Computed values

Crystal	System	Method	Remark	Result
gas-phase reaction Ru(EtCp)(dmpd) + Si(NH2)4 → Ru(NHSi(NH2)3)(dmpd) + EtCpH	second reactant: a molecular model of an amino group; surface modeled: silicon nitride; EtCpH: 1-ethylcyclopentadiene, dmpd: 2,4-dimethylpentadienyl	ωB97M-V//ωB97X-D3(BJ)	another of the model's groups binds in the highest saddle, which may lie too low	Eckart tunneling factor at the highest transition state (100 °C) 1; Eckart tunneling factor at the highest transition state (200 °C) 1; Eckart tunneling factor at the highest transition state (300 °C) 1; Eckart tunneling factor at the highest transition state (400 °C) 1
HBr on clean Ti(0001)	0.84 intact molecules per nm²	RPBE	the same calculation in r2SCAN+rVV10 missed its lab check; the slab's magnetism is unchecked; at best metastable, as a reacted form is lower in r2SCAN+rVV10	adsorption energy (negative if bound) -0.03 eV